{"compound": "Pb8S4Se3Te", "space_group": "P-1", "system": "neutral Pb vacancy (site 3 of 4), 32-atom cell, from the pure elements", "method": "SCAN+rVV10", "remark": "doubtful: it includes the strain energy of another functional's geometry", "ΔEf [eV]": 2.49}
{"compound": "NaAgIn2Te4", "space_group": "I-4, tetragonal", "system": "V_{Na}^{×} center, 32-atom cell, from the pure elements", "method": "r²SCAN", "ΔEf [eV]": 2.61}
{"compound": "Y2Sc3InN6", "space_group": "Pm, monoclinic", "system": "In_{Sc}^{×} center (site 2 of 3), 24-atom cell, from the pure elements", "method": "PBEsol", "ΔEf [eV]": 4.42}
{"compound": "AuCu7Sn8", "space_group": "P-3m1, trigonal", "system": "V_{Sn}^{×} center (site 3 of 4), 48-atom cell, from the pure elements", "method": "PBEsol", "ΔEf [eV]": 1.88}
{"compound": "Pd9Au2Ag", "space_group": "P4/mmm, tetragonal", "system": "V_{Pd}^{×} center (site 4 of 4), 24-atom cell, from the pure elements", "method": "HSE06", "remark": "doubtful: it includes the strain energy of another functional's geometry", "ΔEf [eV]": 1.09}
{"compound": "Na2SiTeO6", "space_group": "R3, rhombohedral", "system": "V_{Te}^{×} center, 40-atom cell, from the pure elements", "method": "PBEsol", "ΔEf [eV]": 12.91}
{"compound": "SnPtS3Te", "space_group": "Cm, monoclinic", "system": "V_{S}^{×} center (site 3 of 6), 24-atom cell, from the pure elements", "method": "HSE06+D3(BJ)", "remark": "doubtful: it includes the strain energy of another functional's geometry", "ΔEf [eV]": 2.23}
{"compound": "Zr2RhNiCu2In2", "space_group": "P-4m2", "system": "neutral Ni vacancy, 32-atom cell, from the pure elements", "method": "OFR2", "remark": "doubtful: it includes the strain energy of another functional's geometry", "ΔEf [eV]": 1.14}